DFT results

LaPuO₂Br₂ (P4mm) by r2SCAN+rVV10 => effective density of states in the valence band at 300 K 6.5e+20 per cm³, ΔE to next VB (same spin) 0.00 eV, energy distance to the opposite-spin VBM 2.76 eV
CaGe₂VO₇ (C2) by r2SCAN+U => effective density of states in the valence band at 300 K 1.4e+21 per cm³, ΔE to next VB (same spin) 1.06 eV, energy distance to the opposite-spin VBM 1.15 eV
KCo₄(PO₄)₃ (Pnnm) by r2SCAN+U => effective density of states in the valence band at 300 K 3.2e+20 per cm³, ΔE to next VB (same spin) 0.00 eV, energy distance to the opposite-spin VBM 0.28 eV
NaLi₂TiBr₆ (P1) by r2SCAN+U+rVV10 => effective density of states in the valence band at 300 K 1.7e+20 per cm³, ΔE to next VB (same spin) 0.93 eV, energy distance to the opposite-spin VBM 1.00 eV
Na₂CuNiF₇ (Imma) by r2SCAN+U => effective density of states in the valence band at 300 K 2.9e+19 per cm³, ΔE to next VB (same spin) 0.29 eV, energy distance to the opposite-spin VBM 0.33 eV
Li₂V(CO₃)(PO₄) (P2₁) by r2SCAN+U => effective density of states in the valence band at 300 K 5.6e+20 per cm³, ΔE to next VB (same spin) 0.08 eV, energy distance to the opposite-spin VBM 1.69 eV
Na₂Mg(H₂P₂O₇)₂·4H₂O (P2₁/m) by r2SCAN+rVV10 => effective density of states in the valence band at 300 K 1.6e+21 per cm³, energy separation between the two highest valence bands 0.00 eV
C₇H₁₀CoN₂O₁₁ (P1̄) by r2SCAN+U+rVV10 => effective density of states in the valence band at 300 K 8.2e+20 per cm³, ΔE to next VB (same spin) 0.20 eV, energy distance to the opposite-spin VBM 0.11 eV
MnV2TeO7 (P-1) by r2SCAN+U => effective density of states in the valence band at 300 K 2.7e+20 per cm³, ΔE to next VB (same spin) 0.07 eV, energy distance to the opposite-spin VBM 1.94 eV
ZnMnCr2O6 (R3) by r2SCAN+U => effective density of states in the valence band at 300 K 1.6e+21 per cm³, ΔE to next VB (same spin) 0.00 eV, energy distance to the opposite-spin VBM 1.13 eV
C₁₂H₁₂Br₂CuN₂ (C2/c) by r2SCAN+rVV10 => effective density of states in the valence band at 300 K 6.6e+20 per cm³, ΔE to next VB (same spin) 0.00 eV, energy distance to the opposite-spin VBM 0.01 eV
CuC4N10H10Br2 (P-1) by r2SCAN+rVV10 => effective density of states in the valence band at 300 K 6.7e+20 per cm³, ΔE to next VB (same spin) 0.21 eV, energy distance to the opposite-spin VBM 0.11 eV